## gas-phase dissociative ionization e⁻ + i-C3F7CN → i-C3F7 + CN⁺ + 2 e⁻, parent molecule: heptafluoroisobutyronitrile
PBE0-D3(BJ)//ωB97X-D3(BJ) results
thermodynamic energy threshold E$_{thr}$ at 0 K: 18.58 eV

## the gas-phase dissociative ionization e⁻ + MgI → Mg⁺ + I + 2 e⁻
r²SCAN-D4//ωB97X-D3(BJ) results
remark: not checked against measurements
thermodynamic energy threshold E$_{thr}$ at 0 K: 9.60 eV

## Cl-loss channel forming TaCl$_3$(OAc)⁻ in DEA to gaseous TaCl$_4$(OAc)
r²SCAN-D4//ωB97X-D3(BJ) results
remark: not checked against measurements; a ground state's spin is unsure
thermodynamic energy threshold E$_{thr}$ at 0 K: 2.60 eV

## gas-phase dissociative ionization e⁻ + VMe2 → VMe⁺ + CH3 + 2 e⁻
CCSD(T)//ωB97X-D3(BJ) results
remark: not checked against measurements; a structure keeps a stray imaginary mode
thermodynamic energy threshold E$_{thr}$ at 0 K: 9.28 eV

## gas-phase dissociative ionization e⁻ + InH3(NCMe) → InH2(NCMe) + H⁺ + 2 e⁻, NCMe: acetonitrile
r²SCAN-D4//ωB97X-D3(BJ) results
remark: not checked against measurements
thermodynamic energy threshold E$_{thr}$ at 0 K: 16.62 eV

## dissociative ionization of gaseous Mo(CO)5(PF3) by electron impact to give Mo(CO)5 + PF3⁺ + 2 e⁻
PBE0-D3(BJ)//ωB97X-D3(BJ) results
remark: not checked against measurements
thermodynamic energy threshold E$_{thr}$ at 0 K: 12.83 eV

## gas-phase electron-impact dissociative ionization e + ScCl$_3$(CO) → ScCl$_3$⁺ + CO + 2e
ωB97M-V//ωB97X-D3(BJ) results
remark: not checked against measurements
thermodynamic energy threshold E$_{thr}$ at 0 K: 11.57 eV

## gas-phase ion-pair formation e⁻ + 4-ClC6H4NH2 → C6H5ClN⁺ (SMILES [NH]c1ccc(Cl)cc1) + H⁻ + e⁻, parent molecule: 4-chloroaniline
B2GP-PLYP-D3(BJ)//ωB97X-D3(BJ) results
remark: not checked against measurements
thermodynamic energy threshold E$_{thr}$ at 0 K: 11.13 eV

## electron-attachment-induced cleavage of vapor-phase BHCl$_2$ into neutral BCl$_2$ and the atomic hydrogen anion
CCSD(T)//ωB97X-D3(BJ) results
remark: not checked against measurements
thermodynamic energy threshold E$_{thr}$ at 0 K: 3.74 eV

## gas-phase dissociative electron attachment e⁻ + SiMe2Cl2 → SiMeCl2 + CH3⁻
r²SCAN-D4//ωB97X-D3(BJ) results
remark: not checked against measurements
thermodynamic energy threshold E$_{thr}$ at 0 K: 3.78 eV

## H-loss channel forming CoH⁻ in DEA to gaseous CoH$_2$
r²SCAN-D4//ωB97X-D3(BJ) results
remark: not checked against measurements; a ground state's spin is unsure
thermodynamic energy threshold E$_{thr}$ at 0 K: 1.50 eV

## the gas-phase dissociative ionization e⁻ + SiF2(OH) → SiF2⁺ + OH + 2 e⁻
PBE0-D3(BJ)//ωB97X-D3(BJ) results
remark: not checked against measurements
thermodynamic energy threshold E$_{thr}$ at 0 K: 14.06 eV